Simulation summary

r²SCAN gives MgCd4S3Se2 [R3m] a density of 4.604 g/cm³, a mean distance to the nearest neighbour of 2.554 Å, a lattice constant a of 4.204 Å, a lattice constant c of 51.46 Å and a mean distance from the Mg site to its 4 nearest neighbours of 2.565 Å. r²SCAN gives YAg2Al2 [I4/mmm] a density of 5.954 g/cm³, a mean distance to the nearest neighbour of 2.720 Å and a mean distance from the Ag site to its 5 nearest neighbours of 2.601 Å. GGA-PBEsol predicts that Zn2CdHg2Se2Te3 [P1] (P1 order with 59% unlike pairs) has a density of 6.728 g/cm³, a mean distance to the nearest neighbour of 2.580 Å, a lattice constant a of 7.528 Å, a lattice constant b of 8.754 Å and a lattice constant c of 9.739 Å. GGA-PBEsol gives Rb4AuH3 [Fmmm] a density of 3.798 g/cm³, a mean distance to the nearest neighbour of 2.983 Å, a lattice constant a of 9.156 Å, a lattice constant b of 12.41 Å, a lattice constant c of 16.68 Å and a mean distance from the Rb site to its 6 nearest neighbours of 3.120 Å. GGA-PBEsol gives KMgAsO4 [I-4] a density of 2.723 g/cm³, a mean distance to the nearest neighbour of 1.883 Å, a lattice constant a of 5.591 Å, a lattice constant c of 7.895 Å and a mean distance from the K site to its 4 nearest neighbours of 2.704 Å. r²SCAN gives Y3Pd2Cd [P4/mmm] a density of 7.151 g/cm³, a mean distance to the nearest neighbour of 3.060 Å, a lattice constant a of 3.575 Å, a lattice constant c of 10.76 Å and a mean distance from the Cd site to its 14 nearest neighbours of 3.384 Å. r²SCAN gives TaVSi3C5 [Cm] a density of 5.510 g/cm³, a mean distance to the nearest neighbour of 1.910 Å, a lattice constant a of 10.44 Å, a lattice constant b of 3.155 Å, a lattice constant c of 7.932 Å and a β of the conventional cell of 119.8 °. r²SCAN gives Ru8Ge [I4/mmm] a density of 11.82 g/cm³, a mean distance to the nearest neighbour of 2.600 Å, a lattice constant a of 8.069 Å, a lattice constant c of 3.803 Å and a mean distance from the Ru site to its 12 nearest neighbours of 2.684 Å.